DFT results

- LiTaO$_{2}$ (lithium tantalum oxide) (P6$_{3}$/mmc), chlorine at the oxygen position ($\mathrm{Cl_{O}}$): r2SCAN with HSE06 band edges unpaired electrons (charge +1) 0.00, unpaired electrons (charge 0) 1